First-principles data

Compound  Space group  System  Theory  Remark  Result
monoclinic zirconium oxide  P2₁/c  Sc substitutional on Zr neighboring a Mg substitutional on Zr, minimum-energy configuration at every charge state  HSE06 hybrid DFT  the pair may not be bound; not checked against measurements  lowest principal value of the elastic dipole (positive if it expands the crystal) (charge -3, Fermi level at the valence band top) -4.9 eV; middle principal value of the elastic dipole (positive if it expands the crystal) (charge -3, Fermi level at the valence band top) -2.0 eV; highest principal value of the elastic dipole (positive if it expands the crystal) (charge -3, Fermi level at the valence band top) 10.0 eV
low quartz (silicon dioxide)  -  Zr substitutional on Si neighboring a Sn substitutional on Si, minimum-energy configuration at every charge state  DD-r2SCAN  the pair may not be bound; not checked against measurements  lowest principal value of the elastic dipole (positive if it expands the crystal) (charge 0) 4.1 eV; middle principal value of the elastic dipole (positive if it expands the crystal) (charge 0) 5.6 eV; highest principal value of the elastic dipole (positive if it expands the crystal) (charge 0) 14.3 eV